Calculated properties

We ran hybrid DFT (HSE06) on cubic Ag₃Cu [No. 221] and found that its DOS within ~0.2 eV of E_F is 0.227 states/eV per atom.